AuYSrS₃ (Cmcm, no. 63) | PBEsol | lowest q = 0 optical phonon frequency ν_opt (minus sign if imaginary) 24.88 cm-1 | average high-frequency dielectric constant 7.523 | mean long-wavelength refractive index 2.743
Cd2BeZnS2Se2 (Pm) | r²SCAN | average nearest-neighbor distance around Zn (CN = 4) 2.421 Å | average nearest-neighbor distance around Be (CN = 4) 2.264 Å
Al₄CuPtIr₂ (C222, no. 21) | r²SCAN+SOC | formation energy -0.8 eV/atom
LuSc3B8 (P6/mmm) | r²SCAN+SOC | formation energy -0.9 eV/atom
AlGa₂Ca₄ (R3̄m, no. 166) | r²SCAN+SOC | V/N 28 Å3/atom
Rh₃Ti (Pm3̄m, no. 221), +3% uniaxial strain along [001] | HSE06 (remark: without LO-TO splitting) | maximum zone-center phonon frequency (no LO-TO splitting) 230 cm-1
InSnCu4 (F-43m) | r²SCAN (remark: doubtful) | average DOS within approximately ±0.2 eV of the Fermi level 0.230 states/eV per atom
ScNaS₂ (P3̄m1, no. 164) | TASK | electron band mass 1.04 m0